Computed values

crystal; symmetry; case; functional; theoretical VBM–CBM gap [eV]; measured
PdAu₃; I4/mmm, No. 139; +0.75% [001] uniaxial strain; PBEsol; 0.00; -
hafnium titanate; Pc, No. 7; -; GW (G0W0@PBE); 4.77; HfTiO4 (orthorhombic, Pbcn): optical gap 3.42 eV (film, annealed, indirect allowed transition, XPS Hf:Ti 0.38:0.62, optical absorption)